PtPd₂Cd in P4/mmm / r2SCAN meta-GGA / density: 13.57 g/cm3 / mean nearest-neighbour distance: 2.798 Å / unit-cell parameter a: 4.074 Å / c: 3.837 Å / average of the 12 shortest interatomic distances from the Cd site: 2.826 Å
RhCo₃Al₄ in P4/mmm / r2SCAN meta-GGA / density: 6.834 g/cm3 / mean nearest-neighbour distance: 2.470 Å / unit-cell parameter a: 2.869 Å / c: 11.44 Å / average of the 14 shortest interatomic distances from the Rh site: 2.695 Å
Hg₅SSe₄ in I-4 / r2SCAN meta-GGA / density: 7.787 g/cm3 / mean nearest-neighbour distance: 2.622 Å / unit-cell parameter a: 9.692 Å / c: 6.134 Å / average of the 4 shortest interatomic distances from the Hg site: 2.656 Å
rock-salt LaO in Fm-3m, +1.5% biaxial strain in the (001) plane / r2SCAN meta-GGA / density: 7.377 g/cm3 / mean nearest-neighbour distance: 2.554 Å / shortest O–X distance (X in the first shell): 2.554 Å / distance from O to its farthest first-shell neighbor: 2.613 Å / strain component in the direction normal to (001): -0.809 %
CaPdAl in P4/nmm / r2SCAN meta-GGA / density: 4.480 g/cm3 / mean nearest-neighbour distance: 2.758 Å / unit-cell parameter a: 4.254 Å / c: 7.107 Å / average of the 4 shortest interatomic distances from the Pd site: 2.539 Å
K₂ZrTeO₆ in Fm-3m / r2SCAN meta-GGA / density: 5.021 g/cm3 / mean nearest-neighbour distance: 2.127 Å / unit-cell parameter a: 8.041 Å / average of the 6 shortest interatomic distances from the Zr site: 2.093 Å
Ba₄Au₂CuAgAs₄ in Imm2 / r2SCAN meta-GGA / density: 7.228 g/cm3 / mean nearest-neighbour distance: 2.866 Å / unit-cell parameter a: 4.533 Å / lattice constant b: 18.25 Å / c: 7.856 Å / mean bond length at the Cu site for 3-fold coordination: 2.546 Å
SrAu₂CuSn in I-4m2 / r2SCAN meta-GGA / density: 9.801 g/cm3 / mean nearest-neighbour distance: 2.843 Å / unit-cell parameter a: 4.310 Å / c: 12.11 Å / average of the 4 shortest interatomic distances from the Cu site: 2.718 Å
Pb3Ge2S3Se2 in R3m / HSE06 hybrid DFT / density: 6.702 g/cm3 / mean nearest-neighbour distance: 2.783 Å / unit-cell parameter a: 4.096 Å / c: 52.23 Å / average of the 6 shortest interatomic distances from the Ge site: 2.835 Å
AlVO₄ (aluminium vanadate) in Cmcm / r2SCAN meta-GGA / density: 3.652 g/cm3 / mean nearest-neighbour distance: 1.735 Å / unit-cell parameter a: 5.497 Å / lattice constant b: 8.066 Å / c: 5.822 Å / mean bond length at the Al site for 6-fold coordination: 1.916 Å
MgYFe₄ in F-43m / r2SCAN meta-GGA / density: 5.918 g/cm3 / mean nearest-neighbour distance: 2.697 Å / unit-cell parameter a: 7.229 Å / average of the 6 shortest interatomic distances from the Fe site: 2.556 Å
K₂SnF₆ (potassium hexafluorostannate(IV)) in P-31m / r2SCAN meta-GGA / density: 3.240 g/cm3 / mean nearest-neighbour distance: 2.125 Å / unit-cell parameter a: 6.108 Å / c: 4.931 Å / average of the 6 shortest interatomic distances from the K site: 2.636 Å